Simulation summary

hydroxylated α-cristobalite SiO$_{2}$(101) (single silanols, 4.9 OH/nm²), C atom (in a molecule with no bond to the surface; bonded to H and 2 N) of intact adsorbed imidazole, adsorbate coverage of 0.61 per nm² by r²SCAN ΔSCF on r²SCAN+rVV10 geometries (remark: not checked against measurements) => core-level C 1s binding-energy shift (relative to C bonded to H and 2 N in gaseous imidazole) -0.09 eV, initial-state part of the C 1s shift (relative to C bonded to H and 2 N in gaseous imidazole) 0.73 eV, final-state (screening) part of the C 1s shift (relative to C bonded to H and 2 N in gaseous imidazole) -0.82 eV